Formula  Symmetry  Theory  Volume per atom [Å^3/atom]
HfTe<sub>4</sub>  P4/mcc, no. 124  r2SCAN+rVV10  31